Simulation summary

r²SCAN predicts that MgCdZn₂Se₄ (I4̄, tetragonal) has a volume per atom of 25.0 Å3/atom.
r2SCAN+rVV10 predicts that Ti₂O(PO₄)₂·2H₂O (P1̄, triclinic) has a K_0 of 41 GPa.